Simulation summary

monoclinic Hf2ZrTi3N6 in C2/m, monoclinic, +0.8% uniaxial strain along [100] by HSE03+SOC => cell volume per atom 10.6 Å3/atom